Calculated properties

MACE-MPA-0 (machine-learned potential) gives Hf6AlSiC4 (P-6m2) (remark: without LO-TO splitting) a highest-frequency Γ mode without LO–TO splitting of 589 cm^-1. DFT (PBEsol) predicts that HfZrN₂ (#123) (remark: without LO-TO splitting) has a highest-frequency Γ mode without LO–TO splitting of 522 cm^-1. DFT (PBEsol) gives rutile GeO₂ (applied [110]–[001] shear of +2.25%) (remark: without LO-TO splitting) a highest-frequency Γ mode without LO–TO splitting of 818 cm^-1. In the lab, unstrained GeO2 (rutile, P42/mnm) shows a highest zone-centre phonon of 870 cm⁻¹ (single crystal, B2g, Raman). PET-OMAD-S (machine-learned potential) gives MoNbCN (#156) (remark: without LO-TO splitting) a highest-frequency Γ mode without LO–TO splitting of 704 cm^-1. DFT (PBEsol) predicts that ThV2H2 (P6/mmm) (remark: without LO-TO splitting) has a highest-frequency Γ mode without LO–TO splitting of 1038 cm^-1. PET-OMat-S (machine-learned potential) gives RbZrBr₃ (#194) (remark: without LO-TO splitting) a highest-frequency Γ mode without LO–TO splitting of 199 cm^-1. DFT (PBEsol) predicts that Al₃P₂As (#156) (-3.6% biaxial strain parallel to (0001)) (remark: without LO-TO splitting) has a highest-frequency Γ mode without LO–TO splitting of 453 cm^-1. MACE-MPA-0 (machine-learned potential) predicts that Ni₃Zn₃Pb₂ (#25) (remark: without LO-TO splitting) has a highest-frequency Γ mode without LO–TO splitting of 206 cm^-1.